Computed values

Calculations on a zinc dopant on a gallium site paired with a manganese dopant on a gallium site in wurtzite GaN (charge +1, spin 1, about Cs symmetry, nucleus: Zn with 4 N at 1.99 to 2.18 Å, part of the defect, 3.24 Å from the atom with the most spin) with DD-PBE0 on HSE06 geometries (remark: the isotropic part lacks core polarization) yield an a_iso(⁶⁷Zn) of 3.22 MHz and a ⁶⁷Zn dipolar hyperfine coupling T (A∥ = a_iso + 2T) of 0.30 MHz.
With PBEsol on HSE06 geometries, we obtain for hydrogen in an interstitial position paired with a zinc dopant on an aluminum site in corundum (Al₂O₃) (charge -1, spin 1/2, about C3 symmetry, nucleus: Zn with 1 H at 1.77 Å and 6 O at 1.99 to 2.15 Å, part of the defect, 1.77 Å from the atom with the most spin) (remark: this charge is never the stable one; the isotropic part lacks core polarization) an a_iso(⁶⁷Zn) of 1.93 MHz and a ⁶⁷Zn dipolar hyperfine coupling T (A∥ = a_iso + 2T) of 6.93 MHz.
With hybrid DFT (HSE06), we obtain for Cu on Zn's site next to S on O's site in wurtzite ZnO (P63mc) (charge 0, spin 1/2, about Cs symmetry, nucleus: Zn with 3 O at 1.96 Å and 1 S at 2.25 Å, 3.66 Å from the atom with the most spin, mean of 2 alike) (remark: the isotropic part lacks core polarization) an a_iso(⁶⁷Zn) of -2.29 MHz and a ⁶⁷Zn dipolar hyperfine coupling T (A∥ = a_iso + 2T) of -0.20 MHz.
Calculations on Hf on Al's site next to Zn on Al's site in wurtzite AlN (P63mc) (charge +1, spin 1/2, about Cs symmetry, nucleus: Zn with 4 N at 1.96 to 2.19 Å, part of the defect, 2.19 Å from the atom with the most spin) with PBEsol on HSE06 geometries (remark: the isotropic part lacks core polarization) yield an a_iso(⁶⁷Zn) of -20.0 MHz and a ⁶⁷Zn dipolar hyperfine coupling T (A∥ = a_iso + 2T) of 8.26 MHz.
Calculations on W on In's site next to a vacancy of Ga in InGaZnO4 (P2/m) (Ga and Zn ordered in rows, charge -1, spin 1/2, on the In site with 6 O at a mean 2.19 Å, about C1 symmetry, nucleus: Zn with 4 O at 1.96 to 2.01 Å, 3.62 Å from the atom with the most spin) with PBEsol on HSE06 geometries (remark: sensitive to the k-mesh; the isotropic part lacks core polarization) yield an a_iso(⁶⁷Zn) of 3.46 MHz and a ⁶⁷Zn dipolar hyperfine coupling T (A∥ = a_iso + 2T) of 0.29 MHz.